DFT results

[r²SCAN with spin–orbit coupling] Co5Cu (space group Amm2): magnetic anisotropy constant = 0.028 MJ/m³, magnetic anisotropy energy = 0.0023 meV per magnetic atom
[r²SCAN shifted to the HSE06 gap] Ag₂ZnZr₂F₁₄ (space group C2/m, monoclinic): refractive index at long wavelengths = 1.69, electronic permittivity = 2.88, refractive index at 589 nm = 1.78, Abbe number = 7.0
[r²SCAN with spin–orbit coupling] VCo2Ir (space group P4/mmm): orbital moments (spins along c, V) = -0.023 μB, orbital moments (spins along a, V) = -0.018 μB, orbital moments (spins along a, Ir) = 0.035 μB
[r²SCAN+rVV10] P42/mnm GeO2(110) on Fdd2 Ba3P4(110): interface dipole = 3.29 eV
[r²SCAN+rVV10 with HSE06 band edges] 2H-MoS2 (space group P63/mmc), interstitial Cr, in the growth that favours it most (remark: further charges may be stable): formation energy with Fermi level at valence band top (charge +2) = 0.50 eV, formation energy with Fermi level at valence band top (charge +1) = 0.71 eV
[r2SCAN] AcMgOsO₆ (space group P312, trigonal): field gradient Vzz (Os) = -29.7 ×10²¹ V/m², field gradient's asymmetry (Os) = 0.00, quadrupole coupling size (Os) = 618 MHz, highest NQR line (Os) = 309 MHz
[r2SCAN] β-Ga₂O₃(010)/ErAu interface: interface energy = -2.27 J/m²
[r2SCAN] BaSrIn (space group C2/m, monoclinic): quadrupole coupling size (Sr) = 30.9 MHz, highest NQR line (Sr) = 5.14 MHz, field gradient Vzz (In) = -3.25 ×10²¹ V/m², field gradient's asymmetry (In) = 0.04, quadrupole coupling size (In) = 60.7 MHz, highest NQR line (In) = 10.1 MHz
[HSE06] AgCuZnSnTe4 (space group I-4), Sn vacancy (remark: further charges may be stable): transition level above valence band (+2/+1) = 0.07 eV, transition level below conduction band (+2/+1) = 0.37 eV
[r²SCAN+rVV10] 2D heterostructure In2Se3-tet/bismuth telluride: interface dipole = -0.01 eV
[r²SCAN+rVV10] F4̄3m SiGe(110)/I4̄2d zinc tin phosphide (110) (remark: not checked against measurements): valence offset (film less substrate) = 0.48 eV, conduction offset (film less substrate) = -0.13 eV
[r²SCAN with HSE06 band edges] Ca₃BN₃ (space group P4/mmm, tetragonal), N-on-B antisite (remark: further charges may be stable): transition level below conduction band (0/-1) = 0.20 eV
[r²SCAN with HSE06 band edges] La₃ONS₂ (space group C2/m, monoclinic), S-on-O antisite, in the growth that favours it most: formation energy with Fermi level at valence band top (charge +1) = 0.62 eV, formation energy with Fermi level at valence band top (charge 0) = 1.18 eV
[r2SCAN] LaAu₆In (space group Pmm2, orthorhombic): field gradient's asymmetry (La) = 0.19
[r2SCAN] CuAuAl2 (space group Pmm2): field gradient Vzz (Au) = -14.8 ×10²¹ V/m², field gradient's asymmetry (Au) = 0.42
[r²SCAN+rVV10] AgHgS (space group C2/m, monoclinic): field gradient Vzz (Hg) = -66.8 ×10²¹ V/m², field gradient's asymmetry (Hg) = 0.04, quadrupole coupling size (Hg) = 625 MHz, highest NQR line (Hg) = 313 MHz